First-principles data

At the PBEsol level, Ruddlesden-Popper-type Ba₃Hf₂O₇ ((001) film at +2% biaxial strain, space group Cmcm, the ideal Ruddlesden-Popper cell's axes a ≤ b) (remark: not checked against measurements; functionals give different space groups) shows a lattice constant a of 4.239 Å, a lattice constant b of 4.239 Å, a lattice constant c of 21.360 Å, a volume per formula unit of 191.95 Å³ and a mean bond angle at the anions that join octahedra of 176.6 degrees. According to HSE06 on r2SCAN+rVV10 geometries, TiO₂ anatase (pseudomorphic (101) layer, equibiaxial strain -3%, crystal symmetry C2/m) (remark: not checked against measurements) has a calculated band gap of 3.78 eV. At the optB88-vdW//rev-vdW-DF2 level, a (101̄2)-oriented surface of VSi₂ (vanadium disilicide) (space group P6₂22) (outer planes as cut: VSi/Si/Si2/Si at depths of 0.0/0.4/0.8/1.3 Å) (remark: not checked against measurements) shows a surface energy (at mid-range chemical potentials) of 2.46 J/m2. According to HSE06 on r2SCAN geometries, a Zn atom (bonded to 4 O; 2.52 Å from the defect) (the lower in coupling of 2 such) at interstitial H (charge -1; as a hydroxyl; nearest metals Zn at 2.5 Å, Zn at 2.5 Å, In at 2.5 Å, Zn at 2.6 Å and Zn at 2.8 Å) in In-Zn-O in the amorphous phase (In:Zn at. ratio 1:2) (remark: such values missed their lab check; a learned potential made the glass; metals trap two of the electrons, and in HSE06 such forms are almost never as stable as charge +1) has a quadrupole coupling C_Q of ⁶⁷Zn of -31.4 MHz. At the transition-state theory on optB88-vdW//r2SCAN+rVV10 level, tetrakis(dimethylamido)hafnium adsorbed on a full inhibitor layer of iodoethane (bound by EtI → C2H4* + I* + ½ H2; 2.7 per nm²) on bare W(110) surface (lateral cell area 1.48 nm², under 10 Pa of gas) (remark: not checked against measurements; with estimated vibrations) shows a log10 of the equilibrium fractional coverage by the intact molecule, ignoring reactions (250 °C) of -7.0. According to PBE0-D3(BJ)//ωB97X-D3(BJ), dissociative electron attachment to gas-phase AlH₃ yielding H⁻ and AlH₂ (remark: not checked against measurements) has a thermochemical threshold energy at 0 K of 2.79 eV. At the RPBE level, Co on Al's site in Al3Ti (space group I4/mmm) (the 2b Al site, D022 structure) shows a local magnetic moment of the Co defect atom along the cell's of 1.70 μB. At the RPBE//r2SCAN+rVV10 level, the reaction NH2(g) + H* → NH3(g) (abstraction by a radical) at a surface N adatom on H-covered 2×2 AlN(0001) with adsorbed N adatoms (1.00 nm² slab cell) (remark: not checked against measurements; the surface has already gained unpaired spins) shows an adsorption energy before reaction (negative if bound) of -1.50 eV.